{"compound": "Sr₅Pt₂", "space_group": "C2/c", "method": "r²SCAN", "ρλ product along the least favorable axis [×10⁻¹⁶ Ω m²]": 52.7}
{"compound": "Ti10Si3Sb3", "space_group": "P-62m", "method": "r²SCAN", "ρλ product along the least favorable axis [×10⁻¹⁶ Ω m²]": 44.5}
{"compound": "NiPd₈Ga₂", "space_group": "C2/m", "method": "r²SCAN", "ρλ product along the least favorable axis [×10⁻¹⁶ Ω m²]": 16.4, "degree of transport spin polarisation [%]": 31}
{"compound": "ε1-Cu₃Ge", "space_group": "Pmmn", "method": "r²SCAN", "ρλ product along the least favorable axis [×10⁻¹⁶ Ω m²]": 11.6}
{"compound": "ZrPd3Au3", "space_group": "P63/m", "method": "r²SCAN", "ρλ product along the least favorable axis [×10⁻¹⁶ Ω m²]": 31.3}
{"compound": "Sr₂ZnIn", "space_group": "P4/mmm", "method": "r²SCAN", "ρλ product along the least favorable axis [×10⁻¹⁶ Ω m²]": 20.6}
{"compound": "FeNi₄Pt₃", "space_group": "Immm", "method": "r²SCAN", "ρλ product along the least favorable axis [×10⁻¹⁶ Ω m²]": 13.0, "degree of transport spin polarisation [%]": 46}
{"compound": "NiPd₂Pt₃", "space_group": "C2/c", "method": "r²SCAN", "ρλ product along the least favorable axis [×10⁻¹⁶ Ω m²]": 12.6, "degree of transport spin polarisation [%]": 12}